## monoclinic barium copper tin arsenide (BaCuSnAs2) (C2/m)
r2SCAN+rVV10 results
Ba 5p electron count per atom (filled states): 6.0
barycentre of the filled part of the Ba 5p band referenced to the Fermi energy: -13.73 eV
Cu 3d electron count per atom (filled states): 9.7
barycentre of the filled part of the Cu 3d band referenced to the Fermi energy: -2.96 eV
Sn 5s electron count per atom (filled states): 1.6
barycentre of the filled part of the Sn 5s band referenced to the Fermi energy: -7.06 eV

## monoclinic C8H8CuN10O4 (P21/c)
r2SCAN+rVV10 results
N 2p electron count per atom (filled states): 3.2
barycentre of the filled part of the N 2p band referenced to the valence band edge Ev: -4.85 eV
H 1s electron count per atom (filled states): 0.6
barycentre of the filled part of the H 1s band referenced to the valence band edge Ev: -6.82 eV

## monoclinic C10H10O2S2 (P21)
r2SCAN+rVV10 results
S 3p electron count per atom (filled states): 2.7
barycentre of the filled part of the S 3p band referenced to the valence band edge Ev: -4.49 eV

## triclinic RaS2O7 (P-1)
r2SCAN meta-GGA results
S 3p electron count per atom (filled states): 1.3
barycentre of the filled part of the S 3p band referenced to the valence band edge Ev: -6.17 eV
O 2p electron count per atom (filled states): 4.9
barycentre of the filled part of the O 2p band referenced to the valence band edge Ev: -2.80 eV

## triclinic C14H10BrMnN2O3S (P-1)
r2SCAN+rVV10 results
Br 4p electron count per atom (filled states): 5.6
barycentre of the filled part of the Br 4p band referenced to the valence band edge Ev: -1.24 eV

## tetragonal vanadium copper antimonide (VCuSb) (I4/mmm)
r2SCAN meta-GGA results
V 3d electron count per atom (filled states): 4.0
barycentre of the filled part of the V 3d band referenced to the Fermi energy: -1.88 eV
Cu 3d electron count per atom (filled states): 9.7
barycentre of the filled part of the Cu 3d band referenced to the Fermi energy: -3.40 eV
Sb 5s electron count per atom (filled states): 1.7
barycentre of the filled part of the Sb 5s band referenced to the Fermi energy: -9.76 eV

## orthorhombic intermetallic Ti5Ta2Nb (Fmm2)
r2SCAN meta-GGA results
Ti 3d electron count per atom (filled states): 2.9
barycentre of the filled part of the Ti 3d band referenced to the Fermi energy: -1.33 eV
Ta 5d electron count per atom (filled states): 4.2
barycentre of the filled part of the Ta 5d band referenced to the Fermi energy: -1.67 eV
Nb 4d electron count per atom (filled states): 4.5
barycentre of the filled part of the Nb 4d band referenced to the Fermi energy: -1.72 eV

## monoclinic cesium beryllium bromide (Cs2BeBr4) (P21/m)
r2SCAN+rVV10 results
Cs 5p electron count per atom (filled states): 6.0
barycentre of the filled part of the Cs 5p band referenced to the valence band edge Ev: -6.64 eV
Br 4p electron count per atom (filled states): 5.5
barycentre of the filled part of the Br 4p band referenced to the valence band edge Ev: -1.22 eV

## rhombohedral Na2LaAtO6 (R-3)
r2SCAN meta-GGA results
O 2p electron count per atom (filled states): 4.9
barycentre of the filled part of the O 2p band referenced to the valence band edge Ev: -1.49 eV

## tetragonal intermetallic TaNiRhCu (I-4m2)
r2SCAN meta-GGA results
Cu 3d electron count per atom (filled states): 9.7
barycentre of the filled part of the Cu 3d band referenced to the Fermi energy: -3.28 eV

## monoclinic V2Ir2GeSi (Pm)
r2SCAN meta-GGA results
V 3d electron count per atom (filled states): 3.8
barycentre of the filled part of the V 3d band referenced to the valence band edge Ev: -1.75 eV
Ir 5d electron count per atom (filled states): 8.0
barycentre of the filled part of the Ir 5d band referenced to the valence band edge Ev: -3.49 eV
Ge 4s electron count per atom (filled states): 1.4
barycentre of the filled part of the Ge 4s band referenced to the valence band edge Ev: -9.06 eV

## tetragonal intermetallic ScPdAu (I4mm)
r2SCAN meta-GGA results
Sc 3d electron count per atom (filled states): 1.8
barycentre of the filled part of the Sc 3d band referenced to the Fermi energy: -2.35 eV
Pd 4d electron count per atom (filled states): 9.4
barycentre of the filled part of the Pd 4d band referenced to the Fermi energy: -2.77 eV
Au 5d electron count per atom (filled states): 9.6
barycentre of the filled part of the Au 5d band referenced to the Fermi energy: -4.77 eV